According to rev-vdW-DF2//r2SCAN+rVV10, initially bare Mo(100), after adsorbing 20.2 F per nm² (0.79 nm² cell) (remark: a rebuilt layer, which a real surface needn't reach; r2SCAN+rVV10 missed its lab check on level shifts; r2SCAN+rVV10's magnetism here may be an artefact) has a work function of 6.35 eV and a change in work function from the unmodified surface of 1.99 eV.